DFT results

According to Stillinger-Weber (force field), HgZn4S4Te (R3m) has a c44 of 25.02 GPa, a νH of 0.348, a longitudinal wave speed cL in a polycrystal of 5.223 km/s, a transverse acoustic velocity vT in polycrystalline form of 2.521 km/s and a ΘD (elastic) of 298.1 K.
According to r2SCAN0, SrMg5P4 (No. 164) has a computed band gap of 2.78 eV.
At the DFT-PBEsol level, Ag4SrAs2 (No. 166) shows a V/N of 20.1 Å^3/atom.
At the PET-OMat-S (machine-learned potential) level, Zr2CuP (No. 38) shows an E_f of -0.85 eV/atom.
According to hybrid DFT (HSE06), YZrP2 (No. 166) has a DOS within ~0.2 eV of EF of 0.331 states/eV per atom and a Fermi-surface average of vF of 7.266 10⁵ m/s.
At the DFT (r2SCAN) level, SrCaMgAsSb (No. 36) shows a computed band gap of 1.35 eV.
At the TM level, PdIn (No. 62) shows a DOS within ~0.2 eV of EF of 0.362 states/eV per atom.
At the hybrid DFT (HSE06) level, SrCaPt3Zn (No. 160) (remark: without LO-TO splitting) shows a highest phonon wavenumber at q = 0 (without LO–TO splitting) of 216 1/cm.